Simulation summary

monoclinic LaO4Ta (space group P21/c, no. 14) / r2SCAN+rVV10 / conduction-band density of states effective mass: 2.19 m_e / hole density-of-states effective mass: 4.49 m_e / minimum interband spacing to the next-higher band over near-edge electron states: 0.00 eV / minimum directional electron effective mass: 0.55 m_e / electron effective mass in the heaviest direction: 3.27 m_e / abs(E_c↑ − E_c↓): 0.00 eV
ilmenite-type MgGeO3 (space group R-3) / r2SCAN / conduction-band density of states effective mass: 0.36 m_e / hole density-of-states effective mass: 10.82 m_e / minimum interband spacing to the next-higher band over near-edge electron states: 2.84 eV / minimum directional electron effective mass: 0.35 m_e / electron effective mass in the heaviest direction: 0.40 m_e / abs(E_c↑ − E_c↓): 0.00 eV
orthorhombic CuHfRbS3 (space group Cmcm, no. 63) / r2SCAN / conduction-band density of states effective mass: 2.25 m_e / hole density-of-states effective mass: 1.45 m_e / minimum interband spacing to the next-higher band over near-edge electron states: 0.00 eV / minimum directional electron effective mass: 0.28 m_e / electron effective mass in the heaviest direction: 14.86 m_e / abs(E_c↑ − E_c↓): 0.00 eV
tetragonal Ba2HSb (space group P4/nmm, no. 129) / r2SCAN+rVV10 / conduction-band density of states effective mass: 0.43 m_e / hole density-of-states effective mass: 0.91 m_e / minimum interband spacing to the next-higher band over near-edge electron states: 0.00 eV / minimum directional electron effective mass: 0.26 m_e / electron effective mass in the heaviest direction: 1.62 m_e / abs(E_c↑ − E_c↓): 0.00 eV
tetragonal Mg5S4Se (space group I4/mmm, no. 139) / a calculation of effective masses (r2SCAN on HSE06's structure, without spin-orbit coupling) / conduction-band density of states effective mass: 0.72 m_e / hole density-of-states effective mass: 3.10 m_e / ⟨m_h*⟩: 1.03 m_e / minimum interband spacing to the next-higher band over near-edge electron states: 0.19 eV / minimum directional electron effective mass: 0.36 m_e / electron effective mass in the heaviest direction: 0.37 m_e
monoclinic BiKP2S6 (space group P21, no. 4) / r2SCAN / conduction-band density of states effective mass: 8.19 m_e / hole density-of-states effective mass: 2.17 m_e / minimum interband spacing to the next-higher band over near-edge electron states: 0.04 eV / minimum directional electron effective mass: 2.41 m_e / electron effective mass in the heaviest direction: 27.42 m_e / abs(E_c↑ − E_c↓): 0.00 eV
Tl2Ge2Se5 (space group C2/c) / r2SCAN+rVV10, without spin-orbit coupling, at 300 K / conduction-band density of states effective mass: 2.57 m_e / hole density-of-states effective mass: 1.90 m_e
CdGeO3 ilmenite (space group R-3) / r2SCAN / conduction-band density of states effective mass: 0.22 m_e / hole density-of-states effective mass: 12.43 m_e / minimum interband spacing to the next-higher band over near-edge electron states: 4.16 eV / minimum directional electron effective mass: 0.22 m_e / electron effective mass in the heaviest direction: 0.23 m_e / abs(E_c↑ − E_c↓): 0.00 eV